Computed values

Crystal  Symmetry  Functional  Theoretical band gap E_g [eV]
InLa2Pt4Sn  #164  DFT (r2SCAN)  0.00
In5Zn2Zr4  #10  DFT (r2SCAN)  0.00
Al3Au2PtZr3  #189  DFT (r2SCAN)  0.00
C3N6Na5  #229  hybrid DFT (HSE06)  0.00
AsIn2  #164  r2SCAN+rVV10  0.00
Fe2P2O7  P21/c  hybrid DFT (HSE06)  4.01
AmCuFrS3  #63  hybrid DFT (HSE06)  0.00
Pd2Sr  #194  DFT (r2SCAN)  0.00
cubic perovskite BaNpO3  -  r2SCAN+U  2.27
Ag2F7Sr2  #12  DFT (r2SCAN)  0.74
C8H13NO3S  P21  hybrid DFT (HSE06)  6.53
C10H8Br2N2Zn  #2  hybrid DFT (HSE06)  3.62